DFT results

[r2SCAN with spin–orbit coupling] LiYCu₂P₂ (P3̄m1), n-type carriers (remark: The undoped crystal's own electrons and holes change the coefficient by 10 μV/K or more up to 10²⁰ per cm³ at 300 K, up to 10²¹ at 600 K and up to 10²¹ at 900 K, and the second set's often at heavier doping and lower temperature too. Those values hang on the overlap, and on giving electrons and holes the same relaxation time. r2SCAN can close a real gap. HSE06 gives these bands no gap): 600 K Seebeck coefficient when doped to 1e+18 carriers per cubic centimeter = -13 uV/K, 600 K Seebeck coefficient when doped to 1e+19 carriers per cubic centimeter = -13 uV/K, 600 K Seebeck coefficient when doped to 1e+20 carriers per cubic centimeter = -15 uV/K, 600 K Seebeck coefficient when doped to 1e+21 carriers per cubic centimeter = -24 uV/K
[r2SCAN+U and HSE06] MgSc₂VO₆ (P1) (remark: signs depend on the cell's orientation): piezoelectric polarisation per unit strain, e21 = 0.22 C/m2, piezoelectric polarisation per unit strain, e22 = -0.17 C/m2, piezoelectric polarisation per unit strain, e23 = 0.06 C/m2, piezoelectric polarisation per unit strain, e24 = 0.26 C/m2, piezoelectric polarisation per unit strain, e25 = -0.06 C/m2, piezoelectric polarisation per unit strain, e26 = -0.21 C/m2
[r2SCAN+U and HSE06] AgCoF₃ (P1̄): max. polar LO freq. = 472 cm-1
[r2SCAN] Bi6ZrO8(PO4)2 (C2) (remark: without LO-TO splitting): ω_max(Γ) = 1117 cm-1